When Mo(N(CH3)2)4 adsorbed on Mo(321) is calculated with r2SCAN+rVV10//rev-vdW-DF2 (remark: the same calculation in rev-vdW-DF2 missed its lab check; some starts fell apart, so it may be short-lived), the adsorption energy (negative if bound) is -4.80 eV and the formation energy (against Mo(s), CH4(g), NH3(g) and H2(g)) is 5.44 eV.
We ran ωB97M-V//r2SCAN+rVV10 on NEt3 adsorbed on hydroxylated monoclinic HfO2(-111), with 2.3 terminal OH and 2.3 bridging OH per nm² (molecularly adsorbed at 0.76 per nm²) (remark: not checked against measurements) and found that its adsorption energy (negative if bound) is -1.23 eV.
We ran rev-vdW-DF2//r2SCAN+rVV10 on Hf(OMe)4 adsorbed on hydroxylated monoclinic ZrO2(-111), with 4.5 bridging OH per nm² (molecularly adsorbed at 0.75 per nm²) (remark: not checked against measurements; counts from the monomer, though the vapour can be largely dimers; a bond of the surface opens) and found that its adsorption energy (negative if bound) is -3.57 eV.
We ran HSE06-D3//r2SCAN+rVV10 on Br adsorbed on Si(100)-(2×1):H, one H per dimer atom (adsorbate surface density 0.85 × 10¹⁸ m⁻²) (remark: not checked against measurements; a bond of the surface opens) and found that its adsorption energy (negative if bound) is -1.54 eV and its adsorption energy (against half a free Br2 molecule) is -0.39 eV.